Crystal, System, Method, Remark, Kinetic energy (KE) of the bombarding particle after 82.7 fs [eV], Kinetic energy (KE) of the bombarding particle after 123.3 fs [eV], Kinetic energy (KE) of the bombarding particle after 164 fs [eV], Kinetic energy (KE) of the bombarding particle after 205.1 fs [eV], Kinetic energy (KE) of the bombarding particle after 245.4 fs [eV]
Si(111) with one OH on each top-layer Si atom, "one impact of a neutral 25 eV Ar atom, normal impact, aimed 0.1 Å from the top Si atom, perpendicular distances of the path 0.70 Å to H 2.1 Å above the top and 0.18 Å to O 1.7 Å above the top, slab temperature 0 K, depth zero at the host's highest atom, positive into the slab, negative above", r2SCAN molecular dynamics, "one trajectory, not a mean", 0.50, 0.39, 0.37, 0.43, 0.46